{"compound": "amorphous Ga-Zn-O with Ga:Zn = 1:2", "system": "Ga atom (bonded to 4 O; 3.23 Å from the defect) at interstitial H (charge -1; as a hydroxyl; nearest metals Zn at 2.4 Å, Zn at 2.5 Å, Zn at 2.6 Å, Zn at 2.6 Å and Ga at 3.2 Å)", "method": "r²SCAN", "remark": "such values missed their lab check; a learned potential made the glass; metals trap two of the electrons, and in HSE06 such forms are almost never as stable as charge +1; includes a lasting rearrangement of the glass; the sign means little, as η is near 1", "quadrupole coupling C_Q of ⁷¹Ga [MHz]": -12.1, "field-gradient asymmetry η": 0.91}
{"compound": "isolated Mn adatom on strained Ir(111) (in-plane εxx = εyy = −3%)", "method": "transition-state theory on RPBE with r2SCAN+rVV10's prefactor", "remark": "not checked against measurements; only a scale, as the barrier is under 3 kT", "rate per path of hopping in the easiest direction (400 °C) [s⁻¹]": 1.9e+11}
{"compound": "ordered AlSb0.75As0.25", "space_group": "P-43m", "system": "Zr substitutional on Al, ordered alloy, at the chemical-potential limit that minimizes the defect formation energy, μ_Zr = -1.66 eV and μ_Al = -0.15 eV referenced to the elements", "method": "r2SCAN+rVV10 with HSE06 band edges", "remark": "not checked against measurements", "formation energy with Fermi level at valence band top (charge +1) [eV]": 1.63, "formation energy with Fermi level at valence band top (charge -1) [eV]": 4.30, "formation energy with Fermi level at valence band top (charge -2) [eV]": 6.34, "formation energy with Fermi level in mid gap [eV]": 2.34}
{"compound": "aluminum nitride", "system": "Hf substitutional on Al complexed with a Sc substitutional on Al, charge -1, spin 1, about Cs symmetry, nucleus: Hf with 5 N at 2.05 to 2.79 Å, part of the defect and with the most spin", "method": "r2SCAN on HSE06 geometries", "net spin on the atom (in its Voronoi cell) [electrons]": 0.647}
{"compound": "bond-breaking step C2H5* → CH3* + CH2* on η2-CuAl(001) (b < c < a) terminated in Al/Cu", "method": "harmonic transition-state theory on rev-vdW-DF2", "remark": "this method missed its lab check on barriers", "log10 of the forward rate constant in s⁻¹ (200 °C)": -11.0, "log10 of the forward rate constant in s⁻¹ (300 °C)": -6.8, "log10 of the forward rate constant in s⁻¹ (400 °C)": -3.9, "log10 of the backward rate constant in s⁻¹ (300 °C, per site at unit coverages)": -7.4}
{"compound": "ruthenium dioxide", "space_group": "P4_2/mnm", "system": "V_O–S complex, S coordinated by 3 Ru and 1 O, vacancy formation energy included, S from H2S releasing H2, removed O referenced to elemental O", "method": "r2SCAN+rVV10 on rescaled r2SCAN geometries", "remark": "not checked against measurements; run without spin, though r2SCAN would give the crystal moments", "solution energy (without zero-point energy) [eV]": 3.12, "solution energy (with zero-point energy from r2SCAN) [eV]": 3.06}
{"compound": "α-quartz germanium dioxide", "space_group": "P3_121", "system": "Au substitutional on Ge", "method": "DD-RSH-CAM", "remark": "not converged with the cell's size; spin-orbit coupling matters here, and is left out; less sure for a partly filled d or f shell; the carriers may be the host's own; a charge may not be stable; the host's gap may be too wide", "transition level above valence band (+4/+3) [eV]": 1.60, "transition level below conduction band (+4/+3) [eV]": 6.78}
{"compound": "gaseous CoOI", "system": "name: iodooxocobalt", "method": "binary-encounter-Bethe (BEB) theory on G0W0 levels//ωB97X-D3(BJ)", "remark": "not checked against measurements", "electron-impact ionization rate coefficient (Maxwellian electrons, kT = 2 eV) [m³/s]": 3.9e-16, "electron-impact ionization rate coefficient (Maxwellian electrons, kT = 3 eV) [m³/s]": 2.9e-15, "electron-impact ionization rate coefficient (Maxwellian electrons, kT = 5 eV) [m³/s]": 1.7e-14, "electron-impact ionization rate coefficient (Maxwellian electrons, kT = 10 eV) [m³/s]": 7.9e-14}
{"compound": "alpha-quartz SiO2", "space_group": "P3221", "system": "B on Si's site next to S on O's site, charge +2, spin 1/2, about C1 symmetry, nucleus: O with 2 Si at 1.60 to 1.65 Å, 2.97 Å from the atom with the most spin", "method": "DD-PBE0 on HSE06 geometries", "isotropic ¹⁷O hyperfine coupling a [MHz]": -8.98, "axial ¹⁷O hyperfine coupling b (A∥ = a + 2b) [MHz]": -1.82, "quadrupole coupling eQVzz/h of ¹⁷O [MHz]": -5.76, "net spin on the atom (in its Voronoi cell) [electrons]": 0.012}
{"compound": "amorphous Ga-Zn-O with Ga:Zn = 1:5", "system": "H atom (of a hydroxyl; nearest O at 0.983 and 2.12 Å; its O has Ga at 1.86 Å (which has 4 O), Zn at 2.05 Å (4 O)) at interstitial H (charge -1; as a hydroxyl; nearest metals Ga at 2.4 Å, Zn at 2.4 Å, Zn at 2.8 Å, Zn at 3.0 Å and Zn at 3.1 Å)", "method": "HSE06 on r2SCAN geometries", "remark": "such values missed their lab check, which had only other elements; a learned potential made the glass; metals trap two of the electrons, and in HSE06 such forms are almost never as stable as charge +1; includes a lasting rearrangement of the glass", "quadrupole coupling C_Q of ²H [MHz]": 0.245, "field-gradient asymmetry η": 0.04}
{"compound": "regular Hf-O bond near the interface of amorphous HfO2 on monolayer WS2", "system": "2.2 Å into the amorphous HfO2 from interface 1, total charge 0, reaction: Hf-O + HF → Hf-F + H-O", "method": "RPBE", "remark": "one path at one site in one model; not checked against measurements", "energy of the final state relative to the neutral site alone and HF in the gas [eV]": -0.19}
{"compound": "wurtzite GaN", "space_group": "P63mc", "system": "P on N's site next to interstitial F, net spin 0 μB at charge +3 and 1 μB at charge +2, in a metastable form at charge +3", "method": "HSE06", "remark": "it has rearranged away from the named sites; one charge is never the lowest (negative U)", "mass-weighted displacement ΔQ between the charge states (+3/+2) [amu^½ Å]": 2.84, "largest displacement of an atom between the charge states (+3/+2) [Å]": 0.20}